First-principles data

RPBE gives O diffusion along the Rh(111)/Al-terminated α-Al₂O₃(0001) coincidence interface (coincidence-site match of 3:1 surface cells, θ = 30°, Al₂O₃ strain -2.2%, -2.2%) (remark: the same calculation in r2SCAN missed its lab check; an idealized interface; some host atoms leave their sites in the lowest form; the cell's two interfaces act on each other across the thin layer) an energy of the interstitial O above the most stable state of O there of 0.00 eV.